DFT results

crystal & case & functional & remark & result \\
\hline
elementary step *Al(CH3CH(CH2)CH3)(Me-amd) → *Al(CH3CH(CH2)CH3) + *Me-amd on the Al/Rh termination of RhAl(110) & Me-amd: N,N'-dimethylacetamidinate & optB88-vdW//rev-vdW-DF2 & the same calculation in rev-vdW-DF2 missed its lab check; DFT didn't follow the whole path & activation barrier from the adsorbed reactant 0.55 eV \\
CH2C(a) → CH2(a) + C(a), TaSi2(10-12), Si termination & - & optB88-vdW//rev-vdW-DF2 & the same calculation in rev-vdW-DF2 missed its lab check & activation barrier from the adsorbed reactant 1.07 eV \\
reaction Ni(iPr-dad)* → Ni* + iPr-dad* on Ni/Si-terminated NiSi(111) & iPr-dad: 1,4-diisopropyl-1,4-diazabutadiene & r2SCAN+rVV10//rev-vdW-DF2 & the same calculation in rev-vdW-DF2 missed its lab check; the barrier may be too low, as DFT didn't follow the whole path; the barrier may be far too high, as the path may not begin at the reactant's lowest pose & activation barrier from the adsorbed reactant 1.14 eV \\
surface reaction Mo(PF2)(PF3)2_ads → Mo(PF3)2_ads + PF2_ads over Mo(110) & - & r2SCAN+rVV10//rev-vdW-DF2 & the same calculation in rev-vdW-DF2 missed its lab check & activation barrier from the adsorbed reactant 0.52 eV \\
surface reaction CH2CHCH_ads → C2H2_ads + CH2_ads on NiSi2(111), Si termination & - & optB88-vdW//rev-vdW-DF2 & the same calculation in rev-vdW-DF2 missed its lab check & activation barrier from the adsorbed reactant 1.96 eV \\
surface reaction CH3CH(CH3)NC(CH3)O_ads → CH3C(CH3)NC(CH3)O_ads + H_ads on single-crystal Cu(111) & - & r2SCAN+rVV10//rev-vdW-DF2 & the same calculation in rev-vdW-DF2 missed its lab check & activation barrier from the adsorbed reactant 1.39 eV \\
surface reaction POF3_ads → PF3_ads + O_ads on single-crystal Ru(0001) & - & RPBE//rev-vdW-DF2 & - & activation barrier from the adsorbed reactant 0.01 eV; energy of the transition state relative to the gas-phase reactant 0.02 eV \\
the reaction Ni(CH2CHCH2)2* → Ni(CH2CHCH2)* + CH2CHCH2* on Ni(111) & - & r2SCAN+rVV10//rev-vdW-DF2 & the same calculation in rev-vdW-DF2 missed its lab check; close to its periodic image, so may depend on the cell's size; it probably has a faster way to split; DFT didn't follow the whole path & activation barrier from the adsorbed reactant 0.38 eV; energy of the transition state relative to the gas-phase reactant -1.96 eV \\
surface decomposition of CHCHC* to CHCC* + H* on the Al termination of Al3Ti(110) & - & RPBE//rev-vdW-DF2 & the surface itself rearranges; the saddle is mainly another motion than the bond's breaking & activation barrier from the adsorbed reactant 1.22 eV \\
Mo(NH)Br* → MoBr* + NH* on the Mo/N-terminated β-Mo2N(001) surface & - & r2SCAN+rVV10//rev-vdW-DF2 & the same calculation in rev-vdW-DF2 missed its lab check; the surface itself rearranges; a much lower path may exist & activation barrier from the adsorbed reactant 1.30 eV \\
Ti(CH3CH(CH2)CH3)(CH3)Cl2* → Ti(CH3)Cl2* + CH3CH(CH2)CH3* on the Al-terminated γ-TiAl(110) surface & - & optB88-vdW//rev-vdW-DF2 & the same calculation in rev-vdW-DF2 missed its lab check; the saddle has no imaginary mode on a rigid slab & activation barrier from the adsorbed reactant 0.64 eV \\
the reaction CH3OH* → CH2OH* + H* on Al/Ir-terminated IrAl(110) & - & optB88-vdW//rev-vdW-DF2 & the same calculation in rev-vdW-DF2 missed its lab check & activation barrier from the adsorbed reactant 0.97 eV; energy of the transition state relative to the gas-phase reactant 0.14 eV \\
decomposition of surface-bound CH3CCCCH2 to CH2CCCCH2* and H* on Ru/Si-terminated CsCl-type RuSi (110) & - & RPBE//rev-vdW-DF2 & - & activation barrier from the adsorbed reactant 0.94 eV \\
the reaction SiHCl* → SiH* + Cl* on Si-terminated MnP-type RhSi(011) (axes b < a < c) & - & RPBE//rev-vdW-DF2 & - & activation barrier from the adsorbed reactant 0.35 eV \\
the reaction CH3NH2* → CH2NH2* + H* on Si-terminated TiSi(210) (axes b < c < a) & - & optB88-vdW//rev-vdW-DF2 & the same calculation in rev-vdW-DF2 missed its lab check & activation barrier from the adsorbed reactant 1.31 eV; energy of the transition state relative to the gas-phase reactant -0.10 eV \\
dissociation of adsorbed CH3N(CH2)CH3 into adsorbed CH3N(CH2)CH2 and H on the Al/Sc-terminated Al3Sc(111) surface & - & optB88-vdW//rev-vdW-DF2 & the same calculation in rev-vdW-DF2 missed its lab check & activation barrier from the adsorbed reactant 1.29 eV \\
SiHN(C(CH3)(NCH3))(CH3)* → SiN(C(CH3)(NCH3))(CH3)* + H* on the Si-terminated CoSi2(111) surface & - & optB88-vdW//rev-vdW-DF2 & the same calculation in rev-vdW-DF2 missed its lab check & activation barrier from the adsorbed reactant 1.10 eV \\
the reaction AlH(Cp)* → Al(Cp)* + H* on Al-terminated Al3Ta(110) & - & RPBE//rev-vdW-DF2 & the saddle is mainly another motion than the bond's breaking; the top lies below the separated reactants or products & activation barrier from the adsorbed reactant 0.34 eV \\
reaction Mo(N(CH3)2)* → Mo(CH3NCH2)* + H* on Si-terminated hexagonal MoSi2(10-11) & - & r2SCAN+rVV10//rev-vdW-DF2 & the same calculation in rev-vdW-DF2 missed its lab check; the surface itself rearranges; the barrier may be too low, as DFT didn't follow the whole path & activation barrier from the adsorbed reactant 0.79 eV \\
reaction Cu(dmap)2* → Cu(CH3N(CH3)CH2CH(CH2)O)(dmap)* + H* on Al-terminated θ-CuAl2(001) precovered with 15.9 Al per nm² & 1.83 nm² cell, dmap: 1-dimethylamino-2-propoxide & r2SCAN+rVV10//rev-vdW-DF2 & the same calculation in rev-vdW-DF2 missed its lab check on clean surfaces' barriers; an adsorbed state may be short-lived; the surface itself rearranges; only an estimate, as no saddle converged & activation barrier from the adsorbed reactant 2.07 eV \\
elementary step WO2I2* + * → WO2I* + I* on tetragonal WSi2(112) with Si termination & - & RPBE//rev-vdW-DF2 & the surface itself rearranges; the saddle is mainly another motion than the bond's breaking & activation barrier from the adsorbed reactant 0.29 eV \\
surface reaction Nb(CH3)3Cl2_ads → Nb(CH3)2Cl2_ads + CH3_ads on NbSi2(10-12), Si termination & - & RPBE//rev-vdW-DF2 & the reactant is unbound in this method, so this means little & activation barrier from the adsorbed reactant 0.15 eV \\
dissociation of adsorbed SiH2Cl2 into adsorbed SiHCl2 and H on the Si/Ti-terminated Ti5Si3(0001) surface & - & rev-vdW-DF2 & this method missed its lab check; the program warned about an electronic state; the saddle has no imaginary mode on a rigid slab; it probably has a faster way to split & activation barrier from the adsorbed reactant 0.40 eV \\
the reaction SiBr3I* → SiBr2I* + Br* on Si-terminated ZrSi2(021) (axes c < a < b) & - & RPBE//rev-vdW-DF2 & the path may rise further; only an estimate, as no saddle converged; the reactant is unbound in this method, so this means little & activation barrier from the adsorbed reactant 0.11 eV \\
Si3H8* → SiH3SiH2SiH2* + H* on Si-terminated C54-TiSi2(111) (8.8 preadsorbed Si/nm²) & A = 1.36 nm² & rev-vdW-DF2 & this method missed its lab check on clean surfaces' barriers & activation barrier from the adsorbed reactant 0.82 eV; reverse activation barrier from the separately adsorbed products 1.43 eV; energy of the transition state relative to the gas-phase reactant 0.31 eV \\
Al–Cl bond cleavage in adsorbed Al(N(CH3)2)Cl to give adsorbed Al(N(CH3)2) and Cl on Al/Co-terminated CoAl(110) & - & RPBE//rev-vdW-DF2 & - & activation barrier from the adsorbed reactant 0.38 eV \\
the reaction SiF(CH3)3* → Si(CH3)3* + F* on W(110) & - & rev-vdW-DF2 & this method missed its lab check & activation barrier from the adsorbed reactant 0.68 eV; energy of the transition state relative to the gas-phase reactant 0.14 eV \\
the reaction P2* → 2 P* on Ni-terminated δ-Ni2Si(100) (axes b < a < c) & - & rev-vdW-DF2 & this method missed its lab check; the saddle has no imaginary mode on a rigid slab; the barrier may be too low, as DFT didn't follow the whole path & activation barrier from the adsorbed reactant 0.25 eV \\
surface reaction CF3C(O)2CHC(CF3)O_ads → CHC(CF3)O_ads + CF3C(O)O_ads over Ir(111) & - & r2SCAN+rVV10//rev-vdW-DF2 & the same calculation in rev-vdW-DF2 missed its lab check & activation barrier from the adsorbed reactant 0.18 eV \\
NH* dissociation into H* and N* on F-covered Rh(111) (13.9 F atoms nm⁻²) & A = 1.01 nm² & optB88-vdW//rev-vdW-DF2 & the same calculation in rev-vdW-DF2 missed its lab check on clean surfaces' barriers & activation barrier from the adsorbed reactant 2.04 eV; energy of the transition state less that on the clean surface, both relative to the gas 2.32 eV \\
surface reaction Ti(HCl)(NH2)Cl_ads → Ti(NH2)Cl_ads + HCl_ads at the N/Ti-terminated (100) surface of TiN & - & rev-vdW-DF2 & this method missed its lab check; freeing the products takes more than this barrier; a reactant or product has no intact minimum; further bonds break past the saddle & activation barrier from the adsorbed reactant 0.03 eV \\
the reaction Ta(N(CH3)2)4N* → Ta(N(CH3)2)4* + N* on N-terminated ε-TaN(10-11) & - & optB88-vdW//rev-vdW-DF2 & the same calculation in rev-vdW-DF2 missed its lab check; the saddle has no imaginary mode on a rigid slab; the barrier may be too low, as DFT didn't follow the whole path & activation barrier from the adsorbed reactant 1.37 eV \\